Simulation summary

| Compound | System | Functional | Remark | net Bader charge of the reacting Ti atom at the TS [e] | net Bader charge of the reacting Ru atom at the TS [e] | net Bader charge of the reacting O atom at the TS [e] |
|---|---|---|---|---|---|---|
| bare TiN(100) surface | reaction RuO4 → RuO3* + O* at a full inhibitor layer of butanethiol (bound by BuSH → C4H9S* + ½ H2; 5.6 per nm²), less one molecule per cell,, 1.78 nm² cell | r2SCAN+rVV10 | its electronic state is in doubt; the inhibitors move aside, over an unknown barrier; the reference layer relaxed to a lower form | 2.05 | 1.59 | -0.97 |